First-principles data

Crystal & Case & Method & Remark & Result \\
\hline
process HF + Zr(OH)3(OZr(OH)3) → ZrF(OH)3 + Zr(OH)4 in the aqueous phase & 1 molar in pure water, molecules treated as undissociated, explicit solvent omitted & LC-ωPBE-D3(BJ)/SMD//B3LYP-D4 & checked against only a few measurements; the continuum hydrates HF too weakly & Gibbs free energy change for the reaction at 25 °C -54.2 kJ mol⁻¹ \\
gaseous ZnMe(OMe) & name: methoxo(methyl)zinc & ωB97M-V//ωB97X-D3(BJ) & not checked against measurements; the ion is at best metastable & adiabatic electron affinity EA_ad -0.17 eV; anion vertical detachment energy 0.63 eV \\